First-principles data

Calculations on FeAg24Sb7O32 (space group P1, triclinic) with HSEsol (remark: the magnetic order is undecided) yield a site magnetic moment (max.) of 2.67 Bohr magnetons and a magnetic polarization J of 0.04 T.
With r2SCAN meta-GGA, we obtain for a VHfO4(010) slab (space group P2/c, monoclinic) an ionization potential of 5.76 eV.
With r2SCAN meta-GGA, we obtain for orthorhombic BaCO3 (space group Pnma, orthorhombic) (gap: HSE06, wavelength: 589, thickness: 500) a theoretical EP at the smallest direct gap of 0.00 eV.
Calculations on CdCs3Te3 (space group C2/m, monoclinic) with DFT (PBEsol) yield an E_f of -0.84 eV/atom.
Calculations on InPd6Ta (space group P4/mmm, tetragonal) with r2SCAN meta-GGA yield an elongation of the equilibrium morphology of 1, a flatness of the Wulff construction of 1.21, a weighted surface energy γ̄ (Wulff shape) of 1.715 J/m^2, a 5 nm particle formation energy of -0.325 eV/atom and an ECS sphericity of 0.94.
Calculations on IrSr2 (space group Fm-3m, cubic) with r2SCAN meta-GGA yield a ρ of 6.51 g/cm³, a formation energy ΔEcp relative to the most competing phases of 157 meV atom⁻¹, an atomization energy per atom of 3.67 eV/atom and a N(EF) of 1.02 per eV per atom.
With r²SCAN+rVV10, we obtain for a β-InSe(0001) slab (space group P63/mmc, hexagonal) an ionization potential of 5.94 eV.
Calculations on Mg3TeO6 (space group R3) with r2SCAN meta-GGA yield an E_f of -2.36 eV/atom.